Simulation summary

1. rhombohedral CdCrF<sub>6</sub> (space group No. 148): r2SCAN+U field gradient Vzz (F) 11.4 ×10²¹ V/m², field gradient's asymmetry (F) 0.14